Calculated properties

We ran PBEsol on O-site H (HO) in sinoite (disilicon dinitride oxide) (substituted fraction x = 1/12) and found that its substitution energy E_sub is 6.62 eV.
When Rb2Hg4ScAlTe8 (P222) is calculated with PBEsol, the formation energy per atom is -0.49 eV per atom.
When SbFeO2F2 (C2/c) is calculated with PBEsol, the largest single-site spin moment (m_max) is 3.839 μB.
We ran r2SCAN on N-site B (BN) in Hf2InN (R-3m) (substituted fraction x = 1/7) and found that its average DOS within approximately ±0.4 eV of the Fermi level is 0.346 states/eV per atom.
We ran r2SCAN+D3(BJ)-ATM on Cd-site Hg (HgCd) in Cu2CdSiS2Se2 (C2) (substituted fraction x = 1/4) (remark: doubtful: it includes the strain energy of another functional's geometry) and found that its substitution energy E_sub is 1.04 eV.
We ran r2SCAN on a neutral Sn vacancy (site 2 of 2) in TaSn3S8 (P-3m1) (36-atom cell) and found that its average DOS within approximately ±0.4 eV of the Fermi level is 0.488 states/eV per atom.
We ran r2SCAN on the (010) surface of HNiOCl (R3m) (6.5 Å film) and found that its electron affinity (EA) is 4.76 eV.
We ran PBEsol on W6Mo3Cr3C2N10 (Cm) and found that its mean interatomic distance between nitrogen and its 6 nearest neighbouring atoms is 2.138 Å and its mean interatomic distance between carbon and its 6 nearest neighbouring atoms is 2.130 Å.